DFT results

Task: estimate the HSE result for 3R-tantalum carbosulfide.
Answer: theoretical band gap 0.0 eV

Q: What does GGA-PBE give for tetragonal Li2MnF6 (lithium hexafluoromanganate(IV)) (P42/mnm)?
A: The theoretical band gap is 2.4 eV.

Q: What does HSE give for orthorhombic Sb2O3 (diantimony trioxide) (Iba2)?
A: The theoretical band gap is 3.0 eV.
In experiments on Sb2O3 (phase not stated), the band gap is 4.2 eV.

Q: What does HSE give for monoclinic LiMo3NS5 (Cm)?
A: The theoretical band gap is 1.3 eV.

Task: estimate the HSE result for Sr2BN2I (P63/mmc).
Answer: theoretical band gap 3.6 eV

Task: estimate the r²SCANh result for SrBe3O4 (P-62c).
Answer: theoretical band gap 5.5 eV

Task: estimate the HSE result for monoclinic SbAsTe2I2 (Cm).
Answer: theoretical band gap 1.1 eV

Q: What does HSE give for NaAg3HfTe4 (P-43m)?
A: The theoretical band gap is 2.5 eV.

Task: estimate the r²SCAN result for Sr2TaSbO6 (I4/m).
Answer: theoretical band gap 2.0 eV

Task: estimate the HSE result for tetragonal CsKTl2S4 (I422).
Answer: theoretical band gap 2.4 eV

Task: estimate the r²SCAN result for monoclinic Fe2InCrSe6 (C2/m).
Answer: theoretical band gap 0.4 eV

Task: estimate the GGA-PBE result for rock salt terbium monotelluride (remark: 4f levels left out).
Answer: theoretical band gap 0.0 eV